1. orthorhombic As2 Be3 La2 P2 in Amm2: SCAN (remark: doubtful: it includes the strain energy of another functional's geometry) energy of mixing from Be3La2P4 and Be3La2As4 in the P-6m2 structure 1.840 meV/atom